First-principles data

Within r2SCAN meta-GGA, Y2Ir3Zn [R-3m] is found to have a B0 of 173 GPa. Within r2SCAN meta-GGA, Rb2TcF7 [Pmmn, no. 59] is found to have an E above hull of 0.0 meV atom⁻¹, a cohesive energy per atom of 4.11 eV per atom and a calculated density of 3.70 g/cc. Within r2SCAN meta-GGA, Ni3Pd7 [C2/m] is found to have a formation energy from the elements of 0.01 eV per atom. Within r2SCAN shifted to the HSE06 gap, Cu2CoGeSe4 [I-4] is found to have a n(0) of 3.30, an electronic contribution to the dielectric constant of 10.9, a 589 nm refractive index of 3.99, a double refraction at long wavelengths of 0.044, a birefringence at 589 nm of 0.672 and a direct absorption edge (α = 1 μm⁻¹) of 1.48 eV. orthorhombic perovskite strontium plutonate was studied in r2SCAN+U, where its E above hull equals 26 meV atom⁻¹ and its calculated density equals 8.01 g/cc. Within HSE06 hybrid DFT, alpha-AgSO4 [C2/c] is found to have a calculated energy gap of 1.90 eV. YPd5Si [P4/mmm] was studied in r2SCAN meta-GGA (remark: metallic, and in good metals electrons carry most of the heat), where its electronic contribution to the thermal conductivity at room temperature (Wiedemann–Franz law) equals 120 W m⁻¹ K⁻¹, its B/G equals 2.57, its longitudinal sound velocity equals 4.98 km s⁻¹, its transverse acoustic velocity equals 2.52 km s⁻¹, its average elastic wave velocity vm equals 2.83 km s⁻¹, its characteristic Debye temperature Θ equals 332 K and its minimum lattice thermal conductivity κ_min equals 0.87 W m⁻¹ K⁻¹. Within r2SCAN+U shifted to the HSE06 gap, Li4Co3OF11 [P1] is found to have a n(0) of 1.68, an electronic contribution to the dielectric constant of 2.83, a 589 nm refractive index of 1.74, a double refraction at long wavelengths of 0.119, a birefringence at 589 nm of 0.153 and a constringence of 14.